Computed values

crystal & case & theory & work function [eV] \\
\hline
Ni3GaTe2 (nickel gallium telluride) & nanosheet, double layer, interlayer rotation 180°, Te at the Ga top site & HSE06+D3(BJ) & 4.51 \\